DFT results

r²SCAN gives Cs3HgInTeS3 (No. 14) a formation energy from the elements of -1.06 eV per atom. r2SCAN+rVV10 gives LiZnGaAs2 (No. 115) an atomic volume of 19.2 Å^3/atom. HSE predicts that Be3Ge2SiAs6 (No. 122) has a theoretical smallest direct band-gap energy Eg,dir of 1.40 eV and a theoretical electronic band gap Eg with SOC included of 1.26 eV. r2SCAN+rVV10 predicts that a (01-11)-oriented Pt2MoP7F24 surface (No. 160) has an E_surf of 0.13 J m-2.